{"formula": "O-vacancy defect near the interface between Al2SiO5 and GaN(0001)", "case": "1.1 Å into the amorphous Al2SiO5 from interface 2, the N face, (000-1), of GaN against Al2SiO5", "xc": "HISS", "remark": "one site in one model; a metastable level in HSE06; a lower structure may be missing; the same calculation in HSE06 missed its lab check", "ε(+2/+1) − E_VBM, GaN [eV]": 3.50}
{"formula": "H_i near the Si3N4/GaN interfaces (polar faces of GaN)", "case": "2.5 Å into the GaN from interface 2, the N face, (000-1), of GaN against Si3N4, bonded to 1 N at charge +1, bonded to 2 Ga at charge -1", "xc": "HISS", "remark": "one site in one model; the same calculation in HSE06 missed its lab check", "ε(+1/-1) − E_VBM, GaN [eV]": 3.49}
{"formula": "near-interface Ga dangling bond (three N neighbours) with an extra S, SiO2 on polar-face GaN", "case": "0.7 Å into the GaN from interface 1, the Ga face, (0001), of GaN against SiO2", "xc": "HISS", "remark": "one site in one model; a lower structure may be missing; the passivant also bonds to other atoms; the same calculation in HSE06 missed its lab check", "ε(+1/-1) − E_VBM, GaN [eV]": 2.38}
{"formula": "C on N's site near the interface of Al2O3 on GaN(0001)", "case": "1.5 Å into the GaN from interface 1, the Ga face, (0001), of GaN against Al2O3", "xc": "TASK", "remark": "one site in one model; one charge is only metastable; the same calculation in HSE06 missed its lab check", "ε(+1/0) − E_VBM, GaN [eV]": -0.90}